Simulation summary

SmS (space group Fm-3m), -2% uniaxial strain along [110] | WC | net magnetization: 2.92 μB per atom
Cd2ZnTe3 (space group I-4m2), at 2 GPa | PBEsol | calculated direct band gap: 0.890 eV
Ge2TiSbTe5 (space group P3m1), -2% uniaxial strain along [11-20] | rev-vdW-DF2 (remark: doubtful) | electronic DOS in a window of about ±0.2 eV centered on the Fermi energy: 0.409 states/eV per atom | spin polarisation near the Fermi level: 68.00 %
Zr2Nb3C2N3 (space group R3m), at 12 GPa | r2SCAN | average volume per atom: 11.1 A^3/atom